First-principles data

HSE06+BSE gives CsAgC2 (C2/m) an E_b (lowest direct exciton) of 0.863 eV.